DFT results

Crystal & Space group & System & Method & Result \\
\hline
orthorhombic SnS (tin monosulfide) & #62 & - & GGA-PBEsol & distance from sulfur to the furthest atom in its first coordination sphere 2.674 Å \\
monoclinic Cu2SnS3 (dicopper tin trisulfide) & #9 & +1% uniaxial strain parallel to [001] & GGA-PBEsol & distance from sulfur to the furthest atom in its first coordination sphere 2.521 Å; mean lateral strain ε_lat -0.326 % \\